Si(110), with one H on each top Si atom, ordered monolayer of the alkyne C8H6 (Si-H* + R-C≡CH → Si-CH=CHR*, R = phenyl), 3.19 molecules per nm², 2 per cell / optB88-vdW on rev-vdW-DF2 geometries (remark: not checked against measurements) / energy change per molecule on reaction of the gas with the uncoated surface (negative if energy is released): -2.49 eV